Calculated properties

DFT (PBEsol) run on Rh₂Cd₃ (space group P3̄m1) finished: bulk elastic modulus = 118 GPa
MACE-MPA-0 (machine-learned potential) run on Nb₅Ni₂ (space group I4/mmm) finished: bulk elastic modulus = 179 GPa
r2SCAN meta-GGA run on Fe2Co2Sn (space group R-3m) finished: bulk elastic modulus = 155 GPa
PET-OMat-S (machine-learned potential) run on Ni3CoInBi (space group P-6m2) finished: bulk elastic modulus = 130 GPa